[PBEsol] Zr3Sc3Ru2Pt4 in I4/mmm: volume = 17.3 Å^3/atom
[SOGGA] RuPdSi in F-43m: volume = 14.5 Å^3/atom
[optPBE-vdW] Pb3SnS2Se2 in Cmmm, at 6 GPa: volume = 25.8 Å^3/atom
[r2SCAN] InAuNiSn in P3m1, no. 156: volume = 19.5 Å^3/atom
[PBEsol] PtIr2 in P-3m1, no. 164: volume = 14.4 Å^3/atom
[r²SCAN+SOC] MgZrZn in P4/nmm, no. 129: volume = 19.5 Å^3/atom
[PBEsol] Nb3W2Mo in Amm2, no. 38: volume = 16.4 Å^3/atom
[HSE06] SrMnCuP2 in I-4m2, no. 119 (remark: not the ground state; doubtful): volume = 19.1 Å^3/atom
[Hartree-Fock] ordered HgSe0.8Te0.2 in R3m, no. 160: volume = 32.7 Å^3/atom
[PBEsol] LaPd4Pt in Cmmm: volume = 18.0 Å^3/atom
[PBEsol] Mg2HfO4 in C2/m: volume = 12.7 Å^3/atom
[HSE06] Au2HgGeTe4 in I-42m, no. 121: volume = 31.6 Å^3/atom
[optB86b-vdW] MoRh2Cu in I4/mmm, no. 139: volume = 13.6 Å^3/atom
[HSE06] Nb2Ru in P-3m1, no. 164, at 8 GPa: volume = 15.6 Å^3/atom
[r2SCAN] W8Al3B in P422: volume = 14.5 Å^3/atom
[LDA] Bi2OS2 in Cmc2_1, no. 36: volume = 21.1 Å^3/atom